- tetragonal BiOI (space group P4/nmm): r2SCAN DOS effective mass of electrons mde 0.79 m0, lightest principal electron mass 0.21 m0, effective electron mass mn* in the direction of largest mass 15.14 m0, energy of the next band above the CBM at the same k-point, relative to the CBM 0.76 eV, m*_DOS,h 3.70 m0, smallest principal effective mass of holes 0.54 m0